* bare TiN(100), reaction MoCl5 → MoCl4* + Cl* at a full inhibitor layer of butyltrihydroxysilane (bound by Si(nBu)(OH)3 → SiC4H11O3* + ½ H2; 5.6 per nm²), less one molecule per cell,, 1.78 nm² cell, gas at 10 Pa: transition-state theory on r2SCAN+rVV10 (remark: not checked against measurements; an unconfirmed saddle; the adsorbed precursor is ionized, so this holds only at about one per cell; with estimated vibrations) Arrhenius parameter E$_{a}$ for the rate constant from the adsorbed state at 400 °C 0.19 eV, log₁₀ of the Arrhenius prefactor for the surface reaction starting from the adsorbed state, in s⁻¹, at 400 °C 10.8, log10 of the forward rate constant from the adsorbed state (s⁻¹) at 400 °C 9.3, base-10 logarithm of the per-site forward rate in s⁻¹ at 400 °C, assuming no reverse reaction 4.1
* amorphous Si$_{40}$O$_{70}$ (SiOₓ, x = 1.75), reaction Si-Si + H2O → Si-OH + H-Si of one molecule with one Si-Si bond, at one 2.32 Å bond picked for a low transition state and as typical, with the attacked Si bonded to 3 O and 1 Si, and the leaving Si to 3 O and 1 Si at angles of 103°, 111° and 119° to the bond: r2SCAN+rVV10 (remark: the glass is a bond-switching model; other bonds change too) ZPE correction to the barrier measured from the separated reactants (free gas and empty glass) -0.03 eV, zero-point energy correction to the reaction energy (relative to the free gas and the empty glass) 0.10 eV
* amorphous oxide of Ga and Zn in the atomic ratio 2:1, Ga atom (with a share of the trapped electrons; neighbours O at 1.87, 1.89 and 1.97 Å; nearest metal Ga at 2.38 Å; 3.97 Å from the defect) at interstitial H (charge -1; as a hydroxyl; nearest metals Ga at 2.4 Å, Ga at 2.4 Å, Ga at 2.5 Å, Ga at 2.5 Å and Ga at 2.6 Å): r2SCAN ΔSCF (remark: not checked against measurements; a learned potential made the glass; metals trap two of the electrons, and in HSE06 such forms are almost never as stable as charge +1; without the cell's charged background, about 0.2 eV higher per unit of positive charge) Ga 2p binding energy relative to the average for gallium in the defect-free film -0.42 eV
* Y adatom on Al-terminated D019 Al3Y(10-11), unreconstructed, termination with the lowest surface energy: r²SCAN (remark: not checked against measurements; its lowest form is Y on Al's site plus Al adatom; uses lower magnetic states in which it wasn't relaxed; this ideal face wouldn't be stable in equilibrium) effective attempt frequency ν* (Vineyard) for migration along [010] 6.8 THz, imaginary frequency of the transition state for diffusion along [010] (absolute value) 1.0 THz
* dissociation of rearranged TeS$_{2}$⁺ into TeS and S⁺ in the gas phase: ωB97M-V//ωB97X-D3(BJ) (remark: not checked against measurements) E$_{diss}$ at 0 K 4.67 eV
* NiO(100) from a bare start, with 5.8 O per nm² substituted, each by 2 Cl, reaction O(surface) + 2 HCl(g) → 2 Cl(surface) + H2O(g), simulation cell with a 1.38 nm² cross-section parallel to the surface: r2SCAN+rVV10 (remark: not checked against measurements; a rebuilt layer, which a real surface needn't reach) coverage-averaged reaction energy, 0 → this coverage -1.51 eV, mean reaction energy between 2.9 nm⁻² and this coverage -1.51 eV
* copper (Cu) (Fm$\bar{3}$m), cleavage along a (111) plane doped with Os at Cu sites, Os in the uncleaved crystal, Os areal density 4.52 nm⁻², i.e. 1 per 4 primitive 2D cells, uncharged cell, interlayer spacing 2.06 Å at the cut: r²SCAN q$_{Bader}$(Os) -0.44 e, closest Os-Cu contact 2.527 angstrom, out-of-plane expansion at the sheet 0.08 angstrom
* the reaction Al(C2H5)3* → Al(C2H5)2* + C2H5* on Al/Ni-terminated NiAl(110) precovered with 6.4 CO per nm², 0.94 nm² cell: r2SCAN+rVV10//rev-vdW-DF2 (remark: the same calculation in rev-vdW-DF2 missed its lab check on clean surfaces' barriers; the saddle has no imaginary mode on a rigid slab; it binds differently on the clean surface) ΔE$_{TS}$ relative to the clean surface (gas-phase reference for both) 0.43 eV